DFT results

Within DFT-r2SCAN, Cl-decorated Σ5 (210)[001] symmetric tilt GB in face-centred cubic Rh (occupying Rh lattice sites, 3.1 solutes per nm²) is found to have a minimum Cl–Rh separation of 2.28 Å, a Bader charge of the Cl solute of -0.41 e and an expansion normal to the boundary relative to the clean boundary of 0.05 Å.